{"formula": "added Re atom in a-TaN", "case": "relaxed from the largest voids, site-averaged", "xc": "RPBE on r2SCAN geometries", "remark": "the same calculation in r2SCAN missed its lab check; a learned potential made the glass; the glass settled further at some sites; an estimate, as the glass settled further at some sites; single hops understate the barrier to diffusion", "solution energy at the easiest hop's saddle (against bulk Re) [eV]": 3.43}
{"formula": "added In atom in a-W4N", "case": "relaxed from the largest voids, site-averaged", "xc": "DFT (r2SCAN)", "remark": "this method missed its lab check; a learned potential made the glass; a lower path may be missing; other atoms move most in some hops; an estimate, as the glass settled further at some sites; single hops understate the barrier to diffusion", "solution energy at the easiest hop's saddle (against bulk In) [eV]": 4.42}
{"formula": "added Rh atom in a-Ta36Si14N50", "case": "relaxed from the largest voids, site-averaged", "xc": "DFT (r2SCAN)", "remark": "this method missed its lab check; a learned potential made the glass; the glass settled further at some sites; an estimate, as the glass settled further at some sites; single hops understate the barrier to diffusion", "solution energy at the easiest hop's saddle (against bulk Rh) [eV]": 1.35}
{"formula": "added Au atom in a-TaN", "case": "relaxed from the largest voids, site-averaged", "xc": "DFT (r2SCAN)", "remark": "this method missed its lab check; a learned potential made the glass; an estimate, as the glass settled further at some sites; a lower path may be missing; single hops understate the barrier to diffusion", "solution energy at the easiest hop's saddle (against bulk Au) [eV]": 4.05}
{"formula": "an extra Pt atom in amorphous TiB2", "case": "relaxed from the largest voids, mean over sites", "xc": "DFT (r2SCAN)", "remark": "this method missed its lab check; a learned potential made the glass; the glass settled further at some sites; an estimate, as the glass settled further at some sites; single hops understate the barrier to diffusion", "solution energy at the easiest hop's saddle (against bulk Pt) [eV]": 1.47}
{"formula": "added Zn atom in a-NbN", "case": "relaxed from the largest voids, site-averaged", "xc": "PBEsol on r2SCAN geometries", "remark": "the same calculation in r2SCAN missed its lab check; a learned potential made the glass; other atoms move most in some hops; an estimate, as the glass settled further at some sites; single hops understate the barrier to diffusion", "solution energy at the easiest hop's saddle (against bulk Zn) [eV]": 2.46}
{"formula": "added Sn atom in a-TiB2", "case": "relaxed from the largest voids, site-averaged", "xc": "DFT (r2SCAN)", "remark": "this method missed its lab check; a learned potential made the glass; an estimate, as the glass settled further at some sites; the glass settled further at some sites; single hops understate the barrier to diffusion", "solution energy at the easiest hop's saddle (against bulk Sn) [eV]": 4.66}
{"formula": "added Zr atom in a-TaN", "case": "relaxed from the largest voids, site-averaged", "xc": "DFT (r2SCAN)", "remark": "this method missed its lab check; a learned potential made the glass; an estimate, as the glass settled further at some sites; single hops understate the barrier to diffusion", "solution energy at the easiest hop's saddle (against bulk Zr) [eV]": 1.56}